First-principles data

We ran DFT (r2SCAN) on Mn3Zn5 [Cmmm, orthorhombic] and found that its perceptual lightness L* is 80, its a* coordinate in CIELAB color space is 2, its b* (CIELAB color) is 1 and its metric chroma C*ab is 3. We ran DFT (r2SCAN) on LiThAlSi2 [I-4m2, tetragonal] and found that its perceptual lightness L* is 81, its a* coordinate in CIELAB color space is 4, its b* (CIELAB color) is 7 and its metric chroma C*ab is 9. We ran DFT (r2SCAN) on Y4Ga6Al7 [Im-3m, cubic] and found that its perceptual lightness L* is 87, its a* coordinate in CIELAB color space is 0.00, its b* (CIELAB color) is 2 and its metric chroma C*ab is 2. We ran DFT (r2SCAN) on ScNiSi [Pnma, orthorhombic] and found that its perceptual lightness L* is 74, its a* coordinate in CIELAB color space is 3, its b* (CIELAB color) is 4 and its metric chroma C*ab is 5. We ran DFT (r2SCAN) on Sc2AlGe [P21/m, monoclinic] and found that its perceptual lightness L* is 73, its a* coordinate in CIELAB color space is -3, its b* (CIELAB color) is 0.00 and its metric chroma C*ab is 3. We ran DFT (r2SCAN) on SrPt5P2 [Immm, orthorhombic] and found that its perceptual lightness L* is 73, its a* coordinate in CIELAB color space is 1, its b* (CIELAB color) is 1 and its metric chroma C*ab is 2. We ran DFT (r2SCAN) on BaSrAuGeSi2 [Fmmm, orthorhombic] and found that its perceptual lightness L* is 71, its a* coordinate in CIELAB color space is -2, its b* (CIELAB color) is 0.00 and its metric chroma C*ab is 2. We ran DFT (r2SCAN) on ordered CaMg0.5Zn1.5Al2 [P-4m2, tetragonal] and found that its perceptual lightness L* is 81, its a* coordinate in CIELAB color space is 1, its b* (CIELAB color) is 0.00 and its metric chroma C*ab is 1. When La2Cu3AuSn4 [P-4m2, tetragonal] is calculated with DFT (r2SCAN), the perceptual lightness L* is 79, the a* coordinate in CIELAB color space is -1, the b* (CIELAB color) is 2 and the metric chroma C*ab is 2. We ran DFT (r2SCAN) on Zr2Ti5NbCo2 [P4/mbm] and found that its perceptual lightness L* is 81, its a* coordinate in CIELAB color space is 0.00, its b* (CIELAB color) is 2 and its metric chroma C*ab is 2. When CaCoIr [Imma, orthorhombic] is calculated with DFT (r2SCAN), the perceptual lightness L* is 81, the a* coordinate in CIELAB color space is -1, the b* (CIELAB color) is 2 and the metric chroma C*ab is 2. When Ti4O [Pmmm] is calculated with DFT (r2SCAN), the perceptual lightness L* is 81, the a* coordinate in CIELAB color space is -2, the b* (CIELAB color) is 3 and the metric chroma C*ab is 4.